Formula; System; Theory; Remark; Quadrupole coupling C_Q of ¹⁷O [MHz]
InGaZnO₄ in a low-density amorphous state at 5.53 g/cm³; O atom (bonded to 1 In, 1 Ga and 2 Zn at 1.85 to 2.28 Å), defect-free, quenched sample 2; LAK on r²SCAN geometries; "such values missed their lab check; a learned potential made the glass"; -3.73